{"compound": "gaseous AlMeF2", "system": "name: difluoro(methyl)aluminium", "method": "binary-encounter-Bethe (BEB) theory on G0W0 levels//ωB97X-D3(BJ)", "remark": "this method missed its lab check", "maximum total electron-impact ionization cross section [Å²]": 7.61}
{"compound": "gaseous PCl2(OiPr)", "system": "name: dichloro(isopropoxy)phosphine", "method": "binary-encounter-Bethe (BEB) theory on G0W0 levels//ωB97X-D3(BJ)", "remark": "this method missed its lab check", "maximum total electron-impact ionization cross section [Å²]": 20.0}
{"compound": "gaseous SiH2(tBu)", "system": "name: (tert-butyl)dihydridosilicon", "method": "binary-encounter-Bethe (BEB) theory on Hartree-Fock orbitals with an ωB97M-V threshold", "remark": "this method missed its lab check", "maximum total electron-impact ionization cross section [Å²]": 14.8}
{"compound": "gaseous Sn(CH2Ph)Cl3", "system": "name: (benzyl)trichlorotin", "method": "binary-encounter-Bethe (BEB) theory on Hartree-Fock orbitals with an ωB97M-V threshold", "remark": "this method missed its lab check", "maximum total electron-impact ionization cross section [Å²]": 26.5}
{"compound": "gaseous IrCp(CO)(PH3)", "system": "name: carbonyl(cyclopentadienyl)(phosphine)iridium", "method": "binary-encounter-Bethe (BEB) theory on G0W0 levels//ωB97X-D3(BJ)", "remark": "not checked against measurements", "maximum total electron-impact ionization cross section [Å²]": 28.1, "electron energy at the peak of the ionisation cross section [eV]": 70}
{"compound": "gaseous SnMe(OH)2", "system": "name: dihydroxo(methyl)tin", "method": "binary-encounter-Bethe (BEB) theory on Hartree-Fock orbitals with an ωB97M-V threshold", "remark": "this method missed its lab check", "maximum total electron-impact ionization cross section [Å²]": 9.98}
{"compound": "gaseous PdF(acac)", "system": "name: (acetylacetonato)fluoropalladium", "method": "binary-encounter-Bethe (BEB) theory on G0W0 levels//ωB97X-D3(BJ)", "remark": "not checked against measurements", "maximum total electron-impact ionization cross section [Å²]": 22.6, "electron energy at the peak of the ionisation cross section [eV]": 86}
{"compound": "gaseous InBr3(thf)", "system": "name: tribromo(tetrahydrofuran)indium", "method": "binary-encounter-Bethe (BEB) theory on Hartree-Fock orbitals with an ωB97M-V threshold", "remark": "this method missed its lab check", "maximum total electron-impact ionization cross section [Å²]": 26.0}